DFT results

Within r2SCAN+rVV10, the band of the bend of CH bonded to two C and Ru (mixed with the C-C stretch of CH3 bonded to C; C-C stretch of CH2 bonded to C and Ru; the higher in wavenumber of 2 such; one mode per cell) at the reacting site after the step O-H* + Ru(EtCp)(dmpd) → O-Ru(dmpd)* + EtCpH (dmpd = 2,4-dimethylpentadienyl) on α-cristobalite SiO2(101) with 4.9 single silanols per nm² (1.6 nm² cell) (remark: the product may have lower forms) is found to have a weight of the assigned motion in the band of 40 %.